| formula | case | theory | remark | calculated Se p gap-level centroid, E − E_VBM [eV] | calculated lower bound of the Se p defect band in the gap, referenced to the VB edge [eV] | calculated Se p gap-level top, E − E_V [eV] | fractional occupation of the Se p impurity level within the gap [%] | fraction of the Se p level in the band gap residing on Se [%] |
|---|---|---|---|---|---|---|---|---|
| In2O3 (Ia-3) at a substitutional Se doping level of 1.9×10²¹/cm³ (4.17% of O positions) | periodic array of neutral dopants, at the undoped r2SCAN lattice, no spin-orbit coupling | r2SCAN | not checked against measurements | 0.51 | 0.14 | 0.77 | 100 | 28 |